DFT results

hollandite BaTi6O12 [I4/m, no. 87] by r2SCAN+U → volume 12 Å³ per atom
(010)-oriented LaYB2O6 surface [P-1, no. 2], another cut by r²SCAN → surface energy 1.1 J/m²
(111)-oriented stannite Cu2BeSnS4 surface by r²SCAN (remark: may be polar) → surface energy 0.5 J/m²
BaPb7Zr7TcO24 [R3, no. 146] by r²SCAN → formation energy -2.7 eV per atom
ZnAu2SnTe4 [I-42m, no. 121], face: (0 0 1) by a learned potential, on slabs that it relaxed and DFT didn't → mean surface energy of the equilibrium shape, from slabs that a learned potential relaxed and DFT didn't 0.31 J/m², share of the equilibrium shape on its main form of face, from slabs that a learned potential relaxed and DFT didn't 41 %, flatness of the equilibrium shape, from slabs that a learned potential relaxed and DFT didn't 1.7, elongation of the equilibrium shape, from slabs that a learned potential relaxed and DFT didn't 1, sphericity of the equilibrium shape, from slabs that a learned potential relaxed and DFT didn't 0.89, share of the equilibrium shape on {001}, from slabs that a learned potential relaxed and DFT didn't 41 %
CaNiSi2O6 [C2/c, no. 15] by a learned potential, on slabs that it relaxed and DFT didn't → mean surface energy of the equilibrium shape, from slabs that a learned potential relaxed and DFT didn't 1.25 J/m², share of the equilibrium shape on its main form of face, from slabs that a learned potential relaxed and DFT didn't 38 %, flatness of the equilibrium shape, from slabs that a learned potential relaxed and DFT didn't 1.18, elongation of the equilibrium shape, from slabs that a learned potential relaxed and DFT didn't 1.08, sphericity of the equilibrium shape, from slabs that a learned potential relaxed and DFT didn't 0.91
Ta6SnC5 [P63/mmc, no. 194] by r²SCAN → net magnetic moment 0.0 μB per atom
Ti5CoSb2 [I4/mcm, no. 140] by r²SCAN → shear modulus 57 GPa, Young's modulus 148 GPa
Zr2TiNi2 [Pnnm, no. 58] by r²SCAN → shear modulus 41 GPa, Young's modulus 112 GPa
Pr3RhTe4 [I-42d], (211) surface by r2SCAN+rVV10 → surface energy 0.9 J/m²
CdZnPBr [I212121] by DD-r2SCANH with spin-orbit coupling → excess of the least direct gap over the band gap by DD-r2SCANH 0.00 eV
MnCoNiGe [P42/mmc, no. 131] by r²SCAN → volume 12 Å³ per atom
NaMg2GaTe4 [Pc, no. 7] by r2SCAN+rVV10 → shear modulus 9 GPa, Young's modulus 26 GPa
CaNiO3 [Pnma, no. 62] by r2SCAN+U → theoretical band gap 0.0 eV
CaPtIn2 [Cmcm] by r²SCAN → formation energy -0.8 eV per atom
LiHoGe2Te4 [Cmmm, no. 65] by r2SCAN+rVV10 → formation energy -0.8 eV per atom
NaIr3GaAl2 [P4/nmm, no. 129] by r2SCAN+rVV10 → shear modulus 38 GPa, Young's modulus 100 GPa
Cu17AlP9 [I-4m2], (211) surface by r²SCAN → surface energy 0.9 J/m²
PdPtBi2Sb2 [P21], (100) surface by r²SCAN → work function 4.2 eV
CuGa3TeS4 [P1, no. 1] by r²SCAN → volume 22 Å³ per atom
(010)-oriented La2NiHfO6 surface [P21/c, no. 14], against: Si by band alignment (HSE06, as a correction to r2SCAN+U+rVV10) (remark: about 1.2 eV less on a face of like energy) → barrier for holes from silicon by HSE06 at the most stable face 1.04 eV, limiting barrier from silicon by HSE06 1.04 eV
CuSi2O5 [Pbam, no. 55] by r2SCAN+U+rVV10 → volume 12 Å³ per atom
Na2Li3Fe5O10 [R-3m] by r2SCAN+U+rVV10 → formation energy -1.9 eV per atom
(10-14)-oriented Pb3As2S8 surface [R-3c, no. 167] by r²SCAN → surface energy 0.2 J/m²